Computed values

PBE0-D3(BJ)/SMD//B3LYP-D4 run on Si-Cl acid hydrolysis of Si(SiH3)3-Cl with H3O⁺ (halogen-etched Si cluster model, aqueous), 2 further explicit waters, etchant at 1 mol/L, associative path (remark: this method missed its lab check; rough, as its top isn't a saddle; probably too high, as the hydronium must stay beside the bond) finished: free energy of activation ΔG_act (25 °C, max. rise from reactants or any prior minimum) = 84.2 kJ/mol, log10 of the Eyring rate constant per bond (s⁻¹) at 25 °C and 1 M etchant = -2.0